* spinel magnesium thioaluminate, calculated at 600 K: r²SCAN cubic force at classical thermal amplitudes (% of harmonic) 22, four-phonon percentage of the total scattering rate of heat-carrying phonons 9, off-diagonal contribution to lattice thermal conductivity in percent 13
* Ba₂YO₃F (P4/nmm), free carriers (electrons): r²SCAN with spin–orbit coupling absolute Seebeck coefficient S(T = 300 K) at doping level N = 1e+18 cm⁻³ -472 μV/K, absolute Seebeck coefficient S(T = 300 K) at doping level N = 1e+19 cm⁻³ -277 μV/K, absolute Seebeck coefficient S(T = 300 K) at doping level N = 1e+20 cm⁻³ -101 μV/K
* Cd₂OS (Cmc2₁), holes: HSE06 with spin–orbit coupling absolute Seebeck coefficient S(T = 900 K) at doping level N = 1e+18 cm⁻³ 703 μV/K, absolute Seebeck coefficient S(T = 900 K) at doping level N = 1e+19 cm⁻³ 539 μV/K, absolute Seebeck coefficient S(T = 900 K) at doping level N = 1e+20 cm⁻³ 342 μV/K, absolute Seebeck coefficient S(T = 900 K) at doping level N = 1e+21 cm⁻³ 145 μV/K
* strontium aluminum tungsten oxide Sr₃Al₂WO₉ (P-3m1): r²SCAN rms atomic displacement of strontium per Cartesian direction at 298 K 0.073 Å, rms atomic displacement of aluminum per Cartesian direction at 298 K 0.060 Å, rms atomic displacement of tungsten per Cartesian direction at 298 K 0.049 Å, rms atomic displacement of oxygen per Cartesian direction at 298 K 0.076 Å